Simulation summary

| Crystal | Symmetry | Functional | Result |
|---|---|---|---|
| CsKSb2O4 | C2 | r2SCAN+SOC | valence spin splitting 0.00 meV; conduction spin splitting 15 meV |
| LaZnInTe3 | Cmcm | r2SCAN+SOC | valence spin splitting 0.00 meV; valence spin splitting coefficient α 0.00 eV Å; conduction spin splitting 0.00 meV; conduction spin splitting coefficient α 0.00 eV Å |
| RbCdAuS2 | P2/c | r2SCAN+SOC | valence spin splitting 0.00 meV; valence spin splitting coefficient α 0.00 eV Å; conduction spin splitting 0.00 meV; conduction spin splitting coefficient α 0.00 eV Å |
| Lu2PdO4 | Cmce | r2SCAN+SOC | valence spin splitting 0.00 meV; valence spin splitting coefficient α 0.00 eV Å; conduction spin splitting 0.00 meV; conduction spin splitting coefficient α 0.00 eV Å |
| TaO2At | Cmcm | r2SCAN+SOC | valence spin splitting 0.00 meV; valence spin splitting coefficient α 0.00 eV Å; conduction spin splitting 0.00 meV; conduction spin splitting coefficient α 0.00 eV Å |
| Rb5Se3 | I4/m | r2SCAN+SOC | valence spin splitting 0.00 meV; valence spin splitting coefficient α 0.00 eV Å; conduction spin splitting 0.00 meV; conduction spin splitting coefficient α 0.00 eV Å |
| hexagonal Na3P | P63/mmc | r2SCAN+SOC | valence spin splitting 0.00 meV; valence spin splitting coefficient α 0.00 eV Å; conduction spin splitting 0.00 meV; conduction spin splitting coefficient α 0.00 eV Å |
| PbMgHgF6 | P-31c | r2SCAN+SOC | valence spin splitting 0.00 meV; valence spin splitting coefficient α 0.00 eV Å; conduction spin splitting 0.00 meV; conduction spin splitting coefficient α 0.00 eV Å |
| AgPt2S4 | P2/m | r2SCAN+SOC | valence spin splitting 0.00 meV; valence spin splitting coefficient α 0.00 eV Å; conduction spin splitting 0.00 meV; conduction spin splitting coefficient α 0.00 eV Å |
| Tl2BaS2 | R-3m | r2SCAN+SOC | valence spin splitting 0.00 meV; valence spin splitting coefficient α 0.00 eV Å; conduction spin splitting 0.00 meV; conduction spin splitting coefficient α 0.00 eV Å |
| C19H15NO4 | P-1 | r2SCAN+SOC | valence spin splitting 0.00 meV; valence spin splitting coefficient α 0.00 eV Å; conduction spin splitting 0.00 meV; conduction spin splitting coefficient α 0.00 eV Å |
| NaPbCl3 | Cmcm | r2SCAN+SOC | valence spin splitting 0.00 meV; valence spin splitting coefficient α 0.00 eV Å; conduction spin splitting 0.00 meV; conduction spin splitting coefficient α 0.00 eV Å |
| Na3I2Br | I4/mmm | r2SCAN+SOC | valence spin splitting 0.00 meV; valence spin splitting coefficient α 0.00 eV Å; conduction spin splitting 0.00 meV; conduction spin splitting coefficient α 0.00 eV Å |
| C18H16O6 | P-1 | r2SCAN+SOC | valence spin splitting 0.00 meV; valence spin splitting coefficient α 0.00 eV Å; conduction spin splitting 0.00 meV; conduction spin splitting coefficient α 0.00 eV Å |
| Na2PdRh2Se6 | C2/m | r2SCAN+SOC | valence spin splitting 0.00 meV; valence spin splitting coefficient α 0.00 eV Å; conduction spin splitting 0.00 meV; conduction spin splitting coefficient α 0.00 eV Å |
| Cd2AsCl | Pmma | r2SCAN+SOC | valence spin splitting 0.00 meV; valence spin splitting coefficient α 0.00 eV Å; conduction spin splitting 0.00 meV; conduction spin splitting coefficient α 0.00 eV Å |